DFT results

Q: What does r2SCAN give for Mg substituting for Li in Li2CuP (space group P63/mmc) (1 in 16)?
A: The density of states within about 0.4 eV of the Fermi energy is 0.070 states/eV per atom.